BaCa2PtO5 in Immm
functional: r2SCAN shifted to the HSE06 gap
calculated onset above band gap: 1.28 eV
onset of direct absorption at 10 per μm: 3.71 eV
direct absorption at 589 nm: 0.00 per μm
efficiency of an ideal solar cell 0.5 μm thick by direct absorption: 5.0 %

ordered NpOI0.5Br0.5 in P4mm
functional: r2SCAN+rVV10 shifted to the HSE06 gap
calculated onset above band gap: 0.44 eV
onset of direct absorption at 10 per μm: 2.97 eV
direct absorption at 589 nm: 0.00 per μm
efficiency of an ideal solar cell 0.5 μm thick by direct absorption: 6.7 %

LaPuNI2Br in C2/m
functional: r2SCAN+rVV10 shifted to the HSE06 gap
calculated onset above band gap: 0.01 eV
onset of direct absorption at 10 per μm: 2.06 eV
direct absorption at 589 nm: 12 per μm
efficiency of an ideal solar cell 0.5 μm thick by direct absorption: 21.7 %

PbCrTeO6 in C2
functional: r2SCAN shifted to the HSE06 gap
calculated onset above band gap: 0.06 eV
onset of direct absorption at 10 per μm: 1.94 eV
direct absorption at 589 nm: 3.4 per μm
efficiency of an ideal solar cell 0.5 μm thick by direct absorption: 24.3 %